Formula, Symmetry, System, Functional, Remark, Result, measured
Dy12Ti2Si10O41, C2/m, -, r²SCAN, 4f moments left out, net spin moment 0.00 μB per atom, -
Sb2SiSe4 (120) surface, P4_2/m, -, r2SCAN+rVV10, -, γ_surf 0.29 J m-2, -
BiRuS, Pc, (11-1) surface, r²SCAN, may be polar, γ_surf 0.91 J m-2, -
OsNb8Mo3O32 (201) surface, P1, -, r²SCAN, -, γ_surf 0.74 J m-2, -
PtTlPb, P4/mbm, -, r2SCAN+rVV10, -, net spin moment 0.00 μB per atom, -
MoO3 (molybdenum trioxide), P2_1, -, r²SCAN, -, shear modulus μ 34 GPa; Young's modulus E 90 GPa, -
ScAl2Te4, R-3m, -, optB88-vdW, -, formation energy per atom -0.69 eV atom⁻¹, -
CaYMgTaO6, Pc, -, r²SCAN, -, computed band-gap energy 4.93 eV, -
GdGe26Si26Sb, R3m, -, r²SCAN, -, atomic volume 21.7 Å³/atom, -
Sr4GeSi3O8(OH)8, C2, -, derived from a search for surface states (r2SCAN), may differ on a face or cut of like energy, semilocal E_g(surface)/E_g(bulk) 91 %, -
Nb11VSi11B, Imm2, (121) surface, r²SCAN, -, γ_surf 1.84 J m-2, -
TaNiAl, Cmcm, -, r²SCAN, -, atomic volume 13.8 Å³/atom, -
IrAs2 (iridium diarsenide), Fdd2, -, r²SCAN, -, ρ_calc 10.69 g cm⁻³; decomposition energy (negative if stable) 25 meV per atom; cohesive energy E_c 4.80 eV atom⁻¹, "IrAs2 (arsenopyrite, P21/c): density = 10.83 g/cm³ (298 K)"
HgIn3Ge3SbO14, R-3m, -, r²SCAN, -, ρ_calc 7.57 g cm⁻³; decomposition energy (negative if stable) 34 meV per atom; cohesive energy E_c 4.44 eV atom⁻¹, -
KTi6O12, C2/m, -, r²SCAN, the magnetic order is undecided, net spin moment 0.05 μB per atom, -
ZrPt8Be4, I4/mmm, -, r²SCAN, -, ρ_calc 15.69 g cm⁻³; cohesive energy E_c 5.77 eV atom⁻¹; DOS(E_F) 0.346 per eV per atom, -
Li2Nb3Ga7O2, P2/c, no spin, r²SCAN, -, formation energy per atom -0.80 eV atom⁻¹, -
RuPt2Sb2As2Te2, Pbca, start: HSE06, GW (G0W0 from HSE06), -, computed band-gap energy 0.31 eV, -
ScHfVMo3C6, P-6c2, -, r²SCAN, -, ρ_calc 8.31 g cm⁻³; decomposition energy (negative if stable) 26 meV per atom; cohesive energy E_c 6.94 eV atom⁻¹; DOS(E_F) 0.12 per eV per atom, -
K7Nb8O24, Pm-3m, -, r²SCAN, -, net spin moment 0.00 μB per atom, -
Mn2SnN3 (021) surface, Cmc2_1, -, r²SCAN, -, γ_surf 1.20 J m-2, -
La2AlO4, I4/mmm, -, r²SCAN, -, net spin moment 0.00 μB per atom, -
Sr2PbO4-type cadmium stannate, -, -, HSE06, -, computed smallest valence-to-conduction band separation at the same k-point 2.09 eV; bandgap calculated with spin–orbit coupling (SOC) 2.05 eV, -
Zr3Au2C2 (0001) surface, R-3m, slab: large, r²SCAN, -, F adsorption energy (r2SCAN) -0.20 eV, -